compound	symmetry	functional	remark	formation energy per atom [eV/atom]
RuNiSi4	R-3m	DFT-LDA	doubtful: it includes the strain energy of another functional's geometry	-0.4